Computed values

## amorphous In-Ga-Zn oxide (In:Ga:Zn = 4:1:1), O atom (bonded to 2 In and 1 Ga; 1.83 Å from the defect) at interstitial H (charge +1; as a hydroxyl; nearest metals Ga at 2.6 Å, In at 2.6 Å, In at 2.8 Å, In at 3.0 Å and In at 3.3 Å)
LAK on r²SCAN geometries results
remark: such values missed their lab check; a learned potential made the glass; the structure isn't a minimum in HSE06; includes a lasting rearrangement of the glass; the sign means little, as η is near 1
quadrupole coupling C_Q of ¹⁷O: -3.55 MHz